r²SCAN+rVV10 run on (2×1) phase of H-covered Si(001), gain peak (mostly the Ge-H stretch of GeH bonded to B, Ge and two Si) in the infrared difference spectrum (after less before, reacting groups only, field normal to the surface, 20 cm-1 line width) of the step BH3(g) + H* → BH2* + H2(g) (at a surface Ge atom next to Ge), cell area 2.4 nm² (remark: the product may have lower forms) finished: harmonic frequency = 2019 cm-1
PBEsol at r²SCAN's lattice run on alpha-quartz silica, germanium at the silicon position complexed with carbon at the silicon position, charge 0, C1 symmetry, local vibrational mode: the 2nd highest of 5, in a phonon gap (remark: its lab check passed, but had no case like this) finished: harmonic vibrational frequency = 992 cm-1